Computed values

compound & system & functional & remark & E$_{TS}$ − E$_{IS}$, with the adsorbed state as initial state (IS) [eV] & ΔE$_{TS}$ (vs. separated reactants) [eV] \\
\hline
bare TiN(100) & reaction SiMe2(nBu)(NMe2) → C8H20NSi* + H* (by C-H scission, with the H going to the surface's N; SiMe2(nBu)(NMe2) = butyl(dimethylamino)dimethylsilane), 1.16 nm² cell & r2SCAN+rVV10 & this method missed its lab check on barriers; crowded by its periodic images & 1.17 & -0.36 \\